DFT results

Formula & Case & Theory & O-H distance (bond that the reaction breaks) [Å] & O-H Mayer bond order (bond that the reaction breaks) & Rh-O distance (bond that the reaction forms) [Å] & Rh-O Mayer bond order (bond that the reaction forms) & Rh-H distance (bond that the reaction forms) [Å] & Rh-H Mayer bond order (bond that the reaction forms) \\
\hline
reactant complex of the gas-phase oxidative addition Rh(MeCp) + CH3OH → RhH(CH3O)(MeCp) & multiplicity = 3 & ωB97X-D3(BJ) & 0.96 & 0.95 & 2.25 & 0.21 & 2.68 & 0.00 \\